Calculated properties

When monoclinic Na2UZr2Se6 (space group C2/m) is calculated with r2SCAN+rVV10, the total magnetic moment per atom is 0.00 μB/atom.

When TiV5C4 (space group C2/m) is calculated with DFT-r2SCAN, the total magnetic moment per atom is 0.04 μB/atom.

When tetragonal Na2AuO2 (space group I4/mmm) is calculated with DFT-r2SCAN, the total magnetic moment per atom is 0.19 μB/atom.

We ran r2SCAN+rVV10 on rhombohedral K4Ce3ZrS8 (space group R-3m) and found that its total magnetic moment per atom is 0.25 μB/atom.